Relaxed structures from a DFT study of Si on Ga's site at the As core of the perfect 60° dislocation in GaAs (F-43m)

They can include metastable forms and reference structures, such as a clean host or a free molecule. Learned potentials proposed many of the starting structures, and made any amorphous part.

The defect in the dipole's cell (As288Ga287Si, charge -1), relaxed in r2SCAN:
576
Lattice="18.9511 -19.7375 -0.8986 22.6495 19.7375 0.508 0 0 16.0337" pbc="T T T"
As 24.821 -0.431 -0.23
As 23.014 -3.708 0.006
Ga 18.323 -2.875 -0.012
Ga 25.323 -2.87 0.007
Ga 23.183 -6.171 0.138
As 16.077 -3.749 0.076
As 20.643 -16.857 0.206
Ga 23.019 -16.023 0.206
As 23.187 -13.558 0.234
As 25.606 -10.277 0.228
Ga 20.927 -9.451 0.22
As 20.873 -6.99 0.16
As 27.958 -6.922 0.204
Ga 16.266 -6.191 0.217
As 30.344 -3.437 0.179
Ga 16.121 -16.034 0.265
As 16.276 -13.579 0.325
Ga 25.552 -12.765 0.253
Ga 18.578 -12.739 0.263
As 18.622 -10.283 0.264
Ga 27.953 -9.438 0.273
Ga 30.302 -5.985 0.281
Ga 14.061 -9.474 0.376
As 14.004 -7.042 0.378
Ga 11.623 -2.997 0.414
As 11.142 -0.628 0.392
As 11.784 -10.293 0.51
Ga 32.879 -2.739 0.499
Ga 9.468 -6.375 0.622
As 7.159 -7.05 0.726
As 9.468 -3.991 0.746
As 40.435 -0.432 0.659
As 33.521 -0.319 0.723
Ga 35.923 0.44 0.677
As 36.466 2.866 0.833
Ga 5.181 -2.85 0.87
Ga 1.199 0.446 1.046
Ga 32.133 3.962 1.008
Ga 34.441 7.035 0.959
As 5.709 -0.435 1.072
Ga 8.123 0.344 1.077
As 8.82 2.747 1.14
As 32.128 6.355 1.062
As 29.896 3.113 1.162
Ga 29.811 10.277 1.166
Ga 11.359 3.458 1.288
As 11.317 6.005 1.259
Ga 13.653 6.929 1.341
Ga 27.56 7.079 1.251
As 13.66 9.447 1.282
As 27.52 9.5 1.263
Ga 25.333 13.595 1.342
Ga 25.451 3.742 1.413
As 18.41 6.154 1.417
As 25.313 6.189 1.357
Ga 20.716 6.984 1.41
As 20.673 9.445 1.381
Ga 16.004 10.274 1.356
Ga 22.976 10.285 1.355
As 23.031 12.742 1.382
As 16.067 12.76 1.358
Ga 18.425 13.559 1.4
As 25.514 16.046 1.415
As 16.261 2.841 1.48
As 23.214 2.86 1.509
Ga 18.564 3.69 1.503
As 18.628 16.022 1.459
Ga 20.997 16.868 1.469
As 14.454 -0.53 1.566
Ga 16.685 0.399 1.682
Ga 23.621 0.419 1.734
As 21.363 -0.439 1.752
As 28.274 -0.356 1.775
As 19.506 -3.713 2.017
Ga 21.789 -2.88 1.978
Ga 30.281 0.885 2.032
As 26.604 -3.656 2.053
Ga 14.933 -2.916 2.075
Ga 28.955 -2.765 2.119
Ga 19.533 -16.021 2.219
Ga 22.037 -12.733 2.239
As 22.091 -10.267 2.226
Ga 24.423 -9.453 2.223
As 17.414 -7.008 2.223
As 24.388 -6.978 2.158
Ga 19.696 -6.167 2.154
Ga 26.717 -6.134 2.183
As 17.201 -16.88 2.256
As 19.708 -13.562 2.26
Ga 15.175 -12.725 2.34
As 29.12 -10.317 2.296
Ga 17.479 -9.456 2.271
As 31.479 -6.886 2.315
As 15.192 -10.286 2.368
Ga 12.865 -6.261 2.407
As 12.752 -3.847 2.382
Ga 10.635 -9.526 2.536
Ga 33.857 -6.119 2.458
As 34.025 -3.639 2.507
As 10.613 -7.126 2.594
Ga 36.456 -2.863 2.571
As 36.986 -0.433 2.671
Ga 39.358 0.421 2.674
Ga 6.07 -6.205 2.755
Ga 8.456 -3.084 2.796
Ga 32.573 0.715 2.767
As 6.159 -3.774 2.853
Ga 35.459 3.779 2.857
As 35.537 6.206 2.941
As 2.275 -0.411 3.043
As 33.168 3.078 2.98
As 9.047 -0.721 3.098
Ga 4.647 0.441 3.077
As 5.202 2.866 3.105
Ga 7.647 3.623 3.141
Ga 30.992 7.112 3.091
As 30.963 9.516 3.146
Ga 28.764 3.906 3.181
As 7.76 6.112 3.163
As 28.713 6.317 3.238
Ga 10.139 6.895 3.242
As 12.676 2.713 3.326
Ga 12.49 10.325 3.267
Ga 26.392 10.31 3.284
As 26.424 12.746 3.33
Ga 13.149 0.252 3.446
As 26.599 2.913 3.422
Ga 14.994 3.644 3.442
As 14.882 6.125 3.368
As 21.885 6.16 3.419
Ga 17.21 6.969 3.408
Ga 24.163 7.008 3.365
As 17.183 9.444 3.368
As 24.113 9.458 3.351
Ga 19.511 10.266 3.386
As 19.575 12.73 3.401
Ga 21.902 13.568 3.396
Ga 24.438 16.894 3.437
As 19.771 2.859 3.53
Ga 22.046 3.703 3.499
As 22.105 16.026 3.46
As 17.901 -0.441 3.729
Ga 20.163 0.414 3.719
Ga 27.048 0.495 3.73
As 24.82 -0.431 3.779
As 23.007 -3.708 4.013
Ga 18.334 -2.875 4.007
Ga 25.318 -2.87 4.014
Ga 23.179 -6.17 4.145
As 16.096 -3.749 4.096
As 20.644 -16.858 4.214
Ga 23.02 -16.025 4.213
As 23.188 -13.559 4.242
As 25.606 -10.278 4.237
Ga 20.924 -9.449 4.227
As 20.869 -6.988 4.167
As 27.959 -6.922 4.212
Ga 16.265 -6.189 4.229
As 30.344 -3.437 4.187
Ga 16.12 -16.03 4.272
As 16.273 -13.573 4.33
Ga 25.552 -12.767 4.262
Ga 18.576 -12.736 4.27
As 18.619 -10.28 4.271
Ga 27.953 -9.439 4.282
Ga 30.302 -5.985 4.29
Ga 14.063 -9.477 4.391
As 14.007 -7.051 4.395
Ga 11.643 -3.011 4.42
As 11.138 -0.64 4.396
As 11.783 -10.293 4.516
Ga 32.88 -2.739 4.507
Ga 9.469 -6.372 4.624
As 7.159 -7.051 4.732
As 9.475 -3.99 4.746
As 40.436 -0.434 4.668
As 33.522 -0.318 4.731
Ga 35.924 0.44 4.685
As 36.466 2.867 4.84
Ga 5.165 -2.852 4.884
Ga 32.133 3.961 5.016
Ga 34.44 7.036 4.966
As 5.708 -0.439 5.082
Ga 8.125 0.339 5.078
Ga 1.2 0.444 5.055
As 8.819 2.744 5.147
As 32.128 6.354 5.07
As 29.896 3.113 5.17
Ga 29.81 10.278 5.173
Ga 11.356 3.457 5.291
As 11.317 6.004 5.267
Ga 13.652 6.928 5.349
Ga 27.56 7.078 5.259
As 13.66 9.446 5.291
As 27.519 9.499 5.272
Ga 25.45 3.741 5.421
As 18.408 6.152 5.425
As 25.313 6.188 5.365
Ga 20.713 6.983 5.419
As 20.671 9.444 5.39
Ga 16.004 10.273 5.364
Ga 22.973 10.283 5.364
As 23.028 12.74 5.391
As 16.067 12.759 5.367
Ga 18.426 13.559 5.409
Ga 25.328 13.593 5.351
As 25.503 16.043 5.429
As 16.258 2.838 5.486
As 23.213 2.86 5.518
Ga 18.561 3.688 5.511
As 18.631 16.022 5.467
Ga 21.001 16.867 5.477
As 14.448 -0.537 5.565
Ga 16.679 0.394 5.686
Ga 23.62 0.419 5.743
As 21.362 -0.44 5.761
As 28.274 -0.357 5.783
As 19.509 -3.714 6.035
Ga 21.791 -2.88 5.992
Ga 30.282 0.884 6.039
As 26.604 -3.656 6.059
Ga 14.931 -2.919 6.085
Ga 28.955 -2.765 6.126
Ga 19.533 -16.021 6.226
Ga 22.036 -12.732 6.245
As 22.09 -10.267 6.232
Ga 24.423 -9.452 6.23
As 17.416 -7.009 6.234
As 24.388 -6.978 6.164
Ga 19.697 -6.168 6.165
Ga 26.717 -6.134 6.191
As 17.2 -16.879 6.261
As 19.707 -13.562 6.266
As 29.121 -10.321 6.305
Ga 17.479 -9.457 6.282
As 31.479 -6.888 6.323
Ga 15.175 -12.728 6.351
As 15.194 -10.29 6.381
Ga 12.864 -6.261 6.418
As 12.748 -3.847 6.416
Ga 10.635 -9.529 6.542
Ga 33.856 -6.12 6.467
As 34.025 -3.64 6.515
As 10.613 -7.129 6.597
Ga 36.456 -2.864 6.579
As 36.986 -0.433 6.679
Ga 39.357 0.422 6.68
Ga 6.069 -6.206 6.759
Ga 8.457 -3.09 6.785
Ga 32.573 0.715 6.775
As 6.159 -3.775 6.861
Ga 35.459 3.779 6.865
As 35.537 6.205 6.948
As 33.168 3.077 6.988
As 9.049 -0.728 7.103
As 2.275 -0.412 7.054
Ga 4.649 0.44 7.085
As 5.2 2.864 7.114
Ga 7.645 3.618 7.147
Ga 30.992 7.11 7.099
Ga 28.765 3.906 7.189
As 7.76 6.108 7.173
As 28.713 6.316 7.246
As 30.962 9.514 7.153
As 12.673 2.711 7.332
Ga 10.14 6.889 7.252
Ga 12.49 10.323 7.276
Ga 26.391 10.308 7.291
As 26.423 12.745 7.338
Ga 13.142 0.25 7.438
As 26.6 2.913 7.43
Ga 14.992 3.64 7.449
As 14.88 6.122 7.376
As 21.883 6.158 7.427
Ga 17.208 6.966 7.416
Ga 24.161 7.007 7.374
As 17.182 9.442 7.377
As 24.112 9.457 7.36
Ga 19.51 10.264 7.395
As 19.574 12.729 7.41
Ga 21.9 13.567 7.406
As 19.768 2.856 7.538
Ga 22.044 3.702 7.508
As 22.103 16.025 7.472
Ga 24.435 16.894 7.452
As 17.897 -0.444 7.736
Ga 20.161 0.411 7.726
Ga 27.048 0.495 7.738
As 24.821 -0.431 7.787
As 23.015 -3.709 8.021
Ga 18.325 -2.877 8.022
Ga 25.324 -2.87 8.022
As 16.079 -3.751 8.117
As 20.642 -16.857 8.222
Ga 23.018 -16.022 8.22
As 23.186 -13.557 8.249
As 25.606 -10.277 8.244
Ga 20.927 -9.451 8.235
As 20.873 -6.991 8.175
As 27.958 -6.922 8.22
Ga 16.268 -6.191 8.241
Ga 23.182 -6.171 8.154
As 30.344 -3.437 8.195
Ga 16.121 -16.034 8.28
As 16.275 -13.579 8.338
Ga 25.551 -12.766 8.269
Ga 18.578 -12.739 8.278
As 18.622 -10.283 8.278
Ga 27.953 -9.438 8.289
Ga 30.302 -5.986 8.298
Ga 14.063 -9.481 8.402
As 14.008 -7.051 8.405
Ga 11.624 -2.998 8.431
As 11.135 -0.627 8.41
As 11.784 -10.297 8.521
Ga 32.879 -2.74 8.515
Ga 9.469 -6.382 8.623
As 7.158 -7.054 8.738
As 9.468 -3.997 8.743
As 40.434 -0.433 8.676
As 33.521 -0.319 8.739
Ga 35.923 0.44 8.693
As 36.466 2.866 8.849
Ga 5.174 -2.854 8.894
Ga 32.133 3.961 9.025
Ga 34.441 7.031 8.974
As 5.71 -0.44 9.094
Ga 8.131 0.329 9.083
Ga 1.197 0.446 9.062
As 32.128 6.354 9.078
As 8.815 2.736 9.158
As 29.896 3.113 9.179
Ga 29.811 10.274 9.179
Ga 11.35 3.438 9.302
As 11.316 5.992 9.278
Ga 27.56 7.077 9.267
As 13.659 9.441 9.3
As 27.519 9.498 9.28
Ga 25.451 3.741 9.429
As 18.406 6.148 9.433
As 25.313 6.188 9.373
Ga 13.65 6.922 9.358
Ga 20.712 6.981 9.428
As 20.67 9.442 9.399
Ga 16.002 10.27 9.373
Ga 22.973 10.282 9.373
As 23.029 12.739 9.401
As 16.066 12.757 9.375
Ga 18.424 13.558 9.418
Ga 25.33 13.592 9.36
As 25.509 16.043 9.441
As 16.253 2.83 9.495
As 23.214 2.86 9.526
Ga 18.558 3.684 9.52
As 18.628 16.021 9.476
Ga 20.997 16.868 9.486
As 14.44 -0.539 9.575
Ga 16.679 0.387 9.695
As 21.364 -0.441 9.768
As 28.274 -0.357 9.792
Ga 23.622 0.419 9.75
As 19.52 -3.716 10.037
Ga 21.799 -2.88 9.998
Ga 30.281 0.885 10.049
As 26.606 -3.656 10.069
Ga 14.933 -2.906 10.116
Ga 28.956 -2.765 10.135
Ga 19.532 -16.021 10.235
As 22.091 -10.268 10.241
Ga 24.423 -9.453 10.239
As 17.423 -7.015 10.24
As 24.389 -6.978 10.173
Ga 19.703 -6.171 10.173
Ga 26.718 -6.134 10.199
As 17.2 -16.88 10.271
As 19.707 -13.562 10.275
Ga 22.037 -12.732 10.255
As 29.12 -10.32 10.312
Ga 17.484 -9.463 10.289
As 31.478 -6.888 10.331
Ga 15.178 -12.736 10.358
As 15.199 -10.299 10.386
Ga 12.865 -6.305 10.439
As 12.725 -3.871 10.445
Ga 10.636 -9.546 10.549
Ga 33.856 -6.12 10.475
As 34.024 -3.64 10.523
As 10.609 -7.145 10.597
Ga 36.455 -2.863 10.587
As 36.985 -0.433 10.687
Ga 39.356 0.422 10.689
Ga 6.072 -6.212 10.765
Ga 8.46 -3.098 10.777
Ga 32.573 0.714 10.784
As 6.165 -3.78 10.877
Ga 35.459 3.778 10.874
As 33.168 3.076 10.996
As 35.538 6.204 10.957
As 9.051 -0.747 11.125
As 2.271 -0.41 11.061
Ga 4.642 0.447 11.089
As 5.198 2.869 11.12
Ga 30.991 7.108 11.107
Ga 7.643 3.622 11.155
Ga 28.764 3.905 11.198
As 7.758 6.111 11.179
As 30.961 9.512 11.161
As 28.712 6.315 11.255
Ga 10.138 6.891 11.257
Ga 12.489 10.323 11.283
Ga 26.393 10.308 11.3
As 26.425 12.745 11.347
As 12.657 2.677 11.355
As 26.599 2.913 11.438
As 14.874 6.107 11.385
As 21.885 6.159 11.436
Ga 17.203 6.958 11.425
Ga 24.163 7.008 11.382
As 17.179 9.436 11.385
As 24.114 9.458 11.369
Ga 19.507 10.261 11.403
As 19.573 12.727 11.418
Ga 21.899 13.567 11.414
Ga 13.182 0.228 11.488
As 19.771 2.857 11.546
Ga 14.985 3.62 11.461
Ga 22.046 3.703 11.516
As 22.101 16.025 11.479
Ga 24.432 16.895 11.458
As 17.903 -0.444 11.743
Ga 20.166 0.413 11.733
Ga 27.048 0.495 11.747
As 24.821 -0.431 11.795
As 23.015 -3.708 12.031
Ga 18.348 -2.875 12.02
Ga 25.324 -2.87 12.031
As 16.109 -3.757 12.109
As 20.642 -16.856 12.231
Ga 23.018 -16.021 12.23
Ga 20.928 -9.452 12.244
As 20.875 -6.991 12.184
As 27.959 -6.922 12.229
Ga 16.277 -6.2 12.245
Ga 23.184 -6.171 12.163
As 30.344 -3.437 12.204
Ga 16.121 -16.034 12.289
As 16.275 -13.579 12.349
As 23.187 -13.557 12.258
Ga 25.551 -12.765 12.278
Ga 18.578 -12.74 12.288
As 18.623 -10.284 12.289
As 25.606 -10.277 12.253
Ga 27.953 -9.438 12.297
Ga 30.302 -5.986 12.306
Ga 14.07 -9.501 12.408
As 14.023 -7.075 12.413
Si 11.628 -3.09 12.418
As 11.172 -0.775 12.404
As 11.784 -10.298 12.533
Ga 32.879 -2.739 12.524
Ga 9.495 -6.402 12.635
As 7.171 -7.036 12.747
As 9.5 -3.992 12.747
As 40.434 -0.433 12.685
As 33.521 -0.319 12.748
Ga 35.923 0.44 12.702
Ga 5.169 -2.846 12.9
As 36.466 2.866 12.858
Ga 32.133 3.96 13.033
Ga 34.441 7.03 12.984
As 5.707 -0.43 13.094
Ga 8.12 0.339 13.098
Ga 1.197 0.447 13.071
As 32.127 6.353 13.087
As 8.814 2.742 13.163
As 29.895 3.112 13.187
Ga 29.82 10.285 13.189
Ga 11.354 3.456 13.32
As 11.315 6 13.284
Ga 27.564 7.084 13.276
As 13.659 9.442 13.307
As 27.527 9.506 13.288
Ga 25.453 3.744 13.438
As 18.408 6.152 13.442
As 25.316 6.192 13.382
Ga 13.652 6.923 13.366
Ga 20.714 6.983 13.435
As 20.672 9.444 13.407
Ga 16.003 10.271 13.381
Ga 22.974 10.284 13.381
As 23.03 12.741 13.408
As 16.066 12.758 13.383
Ga 18.424 13.558 13.425
Ga 25.331 13.595 13.368
As 25.507 16.047 13.446
As 16.261 2.837 13.506
As 23.216 2.862 13.534
Ga 18.565 3.689 13.527
As 18.628 16.021 13.484
Ga 20.997 16.868 13.494
As 14.459 -0.526 13.6
Ga 16.697 0.398 13.705
As 21.365 -0.439 13.777
As 28.274 -0.357 13.801
Ga 23.623 0.421 13.759
As 19.518 -3.715 14.048
Ga 21.798 -2.879 14.008
As 26.606 -3.656 14.078
Ga 14.942 -2.91 14.076
Ga 28.956 -2.765 14.144
Ga 30.282 0.884 14.056
Ga 19.533 -16.021 14.245
Ga 24.424 -9.453 14.248
As 24.389 -6.978 14.183
Ga 19.703 -6.17 14.181
Ga 26.718 -6.134 14.208
As 17.2 -16.88 14.28
As 19.708 -13.562 14.285
Ga 22.037 -12.733 14.264
As 22.092 -10.268 14.251
As 29.12 -10.319 14.321
Ga 17.484 -9.462 14.298
As 17.423 -7.013 14.251
As 31.479 -6.888 14.339
Ga 15.178 -12.736 14.369
As 15.199 -10.298 14.4
Ga 12.86 -6.284 14.412
As 12.732 -3.837 14.368
Ga 33.856 -6.12 14.483
As 34.024 -3.64 14.532
Ga 10.638 -9.538 14.562
As 10.61 -7.134 14.625
Ga 36.455 -2.864 14.596
As 36.985 -0.433 14.696
Ga 39.356 0.421 14.699
Ga 6.078 -6.204 14.779
Ga 8.476 -3.063 14.831
Ga 32.573 0.714 14.792
As 6.18 -3.771 14.865
Ga 35.459 3.778 14.883
As 33.168 3.077 15.005
As 35.538 6.204 14.967
As 9.056 -0.704 15.125
As 2.275 -0.41 15.068
Ga 4.647 0.446 15.102
As 5.2 2.869 15.13
Ga 30.992 7.111 15.116
Ga 7.645 3.622 15.168
Ga 28.765 3.907 15.206
As 7.759 6.111 15.188
As 30.963 9.515 15.172
As 28.713 6.317 15.264
Ga 10.138 6.893 15.268
Ga 12.49 10.324 15.292
Ga 26.395 10.312 15.308
As 12.679 2.714 15.356
As 26.6 2.914 15.447
As 14.882 6.124 15.394
As 21.886 6.161 15.444
Ga 17.21 6.969 15.433
Ga 24.164 7.009 15.39
As 17.183 9.443 15.393
As 24.116 9.46 15.376
Ga 19.511 10.265 15.412
As 19.575 12.73 15.426
As 26.43 12.749 15.353
Ga 21.901 13.569 15.422
Ga 13.165 0.256 15.491
Ga 14.998 3.644 15.469
Ga 22.047 3.704 15.524
As 22.102 16.027 15.487
Ga 24.433 16.896 15.466
As 19.772 2.859 15.555
Ga 20.166 0.414 15.743
As 17.902 -0.44 15.756
Ga 27.048 0.495 15.755
